DFT (r2SCAN) run on Zn4Co7Si (Immm, no. 71) finished: shear modulus G = 75 GPa, Young's modulus of elasticity = 197 GPa
DFT (r2SCAN) run on AlHf2 (P6_3/mmc, no. 194) finished: shear modulus G = 66 GPa, Young's modulus of elasticity = 168 GPa